Simulation summary

r2SCAN run on In3Cu5O4 (space group Cm), under an applied pressure of 7.5 GPa finished: unit cell dimension a = 5.743 angstrom, unit-cell parameter b = 5.968 angstrom, c = 10.18 angstrom, theoretical density = 6.915 g cm⁻³, mean nearest-neighbor separation = 1.895 angstrom, minimum first-shell distance around Cu = 1.779 angstrom
PBE run on Sc2InAlN4 (space group Cmmm), -1% uniaxial strain along [100] finished: unit cell dimension a = 6.265 angstrom, unit-cell parameter b = 9.029 angstrom, c = 3.145 angstrom, theoretical density = 5.371 g cm⁻³, mean nearest-neighbor separation = 2.182 angstrom, minimum first-shell distance around In = 2.336 angstrom
PBE run on TiO2 (space group P6222) finished: unit cell dimension a = 5.756 angstrom, c = 6.324 angstrom, theoretical density = 2.192 g cm⁻³, mean nearest-neighbor separation = 1.822 angstrom [experiment: TiO2 (phase not stated): density 4.2 g/cm³ (300 K)]
PBE run on CaCuOS (space group Pmmm) finished: unit cell dimension a = 3.695 angstrom, unit-cell parameter b = 4.061 angstrom, c = 4.474 angstrom, theoretical density = 3.752 g cm⁻³, mean nearest-neighbor separation = 2.261 angstrom, minimum first-shell distance around Cu = 2.030 angstrom
PBE run on TiW2Ta2 (space group Cm), under uniaxial strain of -1.2% in the [001] direction finished: unit cell dimension a = 13.41 angstrom, unit-cell parameter b = 4.584 angstrom, c = 2.779 angstrom, theoretical density = 15.24 g cm⁻³, mean nearest-neighbor separation = 2.767 angstrom, minimum first-shell distance around W = 2.759 angstrom
PBE run on Al12As9SbP2 (space group Pm), +2.4% biaxial strain in the (010) plane finished: unit cell dimension a = 7.183 angstrom, unit-cell parameter b = 8.010 angstrom, c = 10.16 angstrom, theoretical density = 3.357 g cm⁻³, mean nearest-neighbor separation = 2.478 angstrom, minimum first-shell distance around P = 2.433 angstrom
PBE+U run on LiNbV2O8 (space group Pmmn) finished: unit cell dimension a = 3.677 angstrom, unit-cell parameter b = 8.413 angstrom, c = 9.775 angstrom
r2SCAN run on ZrTi2N3 (space group Immm), +1% biaxial strain in the (001) plane finished: unit cell dimension a = 3.119 angstrom, unit-cell parameter b = 4.427 angstrom, c = 9.216 angstrom, theoretical density = 5.977 g cm⁻³, mean nearest-neighbor separation = 2.150 angstrom, minimum first-shell distance around Zr = 2.213 angstrom
PBE run on TiMo3N4 (space group P-6m2) finished: unit cell dimension a = 2.857 angstrom, c = 11.34 angstrom, theoretical density = 8.120 g cm⁻³, mean nearest-neighbor separation = 2.151 angstrom, minimum first-shell distance around Ti = 2.159 angstrom, maximum first-shell bond length around titanium = 2.159 angstrom
PBE+D3(BJ) run on BiVS4 (space group P-6m2) finished: unit cell dimension a = 3.408 angstrom, c = 11.97 angstrom, theoretical density = 5.353 g cm⁻³, mean nearest-neighbor separation = 2.569 angstrom
PBE run on phenacite-type Ge3N4, under uniaxial strain of +0.8% in the [0001] direction finished: unit cell dimension a = 8.117 angstrom, c = 3.139 angstrom, theoretical density = 5.080 g cm⁻³, mean nearest-neighbor separation = 1.856 angstrom, minimum first-shell distance around N = 1.852 angstrom, maximum first-shell bond length around nitrogen = 1.864 angstrom [experiment: unstrained Ge3N4 (phase not stated): density 5.24 g/cm³ (298 K); unstrained Ge3N4 (β, P63/m): a = 8.028, c = 3.077 Å]
PBE run on CoMo3 (space group R-3m) (remark: not the ground state) finished: unit cell dimension a = 4.358 angstrom, c = 10.73 angstrom, theoretical density = 9.784 g cm⁻³, mean nearest-neighbor separation = 2.670 angstrom
PBE run on ordered Si0.5Ge0.5 (space group R-3m), (0001) in-plane biaxial strain of -1% finished: unit cell dimension a = 3.927 angstrom, c = 19.53 angstrom, theoretical density = 3.847 g cm⁻³, mean nearest-neighbor separation = 2.410 angstrom, minimum first-shell distance around Si = 2.391 angstrom, maximum first-shell bond length around silicon = 2.429 angstrom
r²SCAN+D3(BJ) run on Ge2SiC (space group P-6m2), under an applied pressure of 0.5 GPa finished: unit cell dimension a = 3.653 angstrom, c = 7.266 angstrom, theoretical density = 3.666 g cm⁻³, mean nearest-neighbor separation = 2.109 angstrom, minimum first-shell distance around Ge = 2.109 angstrom, maximum first-shell bond length around germanium = 2.109 angstrom
PBE run on ordered Sn0.25Si0.25Ge0.5 (space group C2/m), (001) in-plane biaxial strain of -2% finished: unit cell dimension a = 13.60 angstrom, unit-cell parameter b = 4.078 angstrom, c = 7.306 angstrom, theoretical density = 4.848 g cm⁻³, mean nearest-neighbor separation = 2.466 angstrom, minimum first-shell distance around Ge = 2.410 angstrom
PBE run on Al3PAs2 (space group P3m1) finished: unit cell dimension a = 3.999 angstrom, c = 9.796 angstrom, theoretical density = 3.204 g cm⁻³, mean nearest-neighbor separation = 2.431 angstrom, minimum first-shell distance around Al = 2.387 angstrom, maximum first-shell bond length around aluminum = 2.480 angstrom